Computed values

Task: estimate the PBEsol result for La$_{2}$O (P6$_{3}$mc).
Answer: bulk modulus 51 GPa

Task: estimate the PBEsol result for Pt2CuAl (I4/mmm).
Answer: bulk modulus 222 GPa

Q: What does LDA give for ZnPtH$_{6}$ (R$\bar{3}$) (remark: doubtful: it includes the strain energy of another functional's geometry)?
A: The heat of formation is -0.03 eV atom⁻¹.

Q: What does r2SCAN give for NbVO$_{5}$ (Ama2) (remark: doubtful: the cells may differ in a second way, such as a distortion that only some of them made, so their differences needn't come from the stated change)?
A: The volume per atom is 20.3 Å³/atom.

Task: estimate the MACE-MPA-0 (machine-learned potential) result for Sr2K2NiO2S2 (I4/mmm).
Answer: lowest zone-centre optic mode frequency (negative when imaginary) -160.2 cm⁻¹

Task: estimate the LDA result for Pd5Au (P4/mmm) (remark: doubtful).
Answer: density of states within about 0.2 eV of the Fermi energy 1.672 states/eV per atom

Task: estimate the PBEsol result for L12 Cu$_{3}$Ag.
Answer: volume per atom 12.7 Å³/atom

Task: estimate the PBEsol result for Sc$_{2}$ZrPdPt$_{2}$ (C2/c) (+2% equibiaxial strain in (001)).
Answer: density of states within about 0.4 eV of the Fermi energy 0.523 states/eV per atom, E$_{strain}$ 10.97 meV atom⁻¹ and mean in-plane stress (negative in compression) 4.698 GPa

Q: What does r2SCAN+D3(BJ)-ATM give for CsGaGeSeS$_{3}$ (P1)?
A: The average electron effective mass is 0.40 m_e.

Q: What does rMS-RPBEl give for Ta$_{3}$Hg (Pm$\bar{3}$n)?
A: The volume per atom is 18.2 Å³/atom.

Q: What does r2SCAN give for Cu4Sn2S2TeSe3 (P1)?
A: The volume per atom is 23.0 Å³/atom.

Q: What does HSE06 give for RhIrNi$_{2}$Al$_{4}$ (Pmm2) (remark: doubtful: it includes the strain energy of another functional's geometry)?
A: The heat of formation is -0.97 eV atom⁻¹.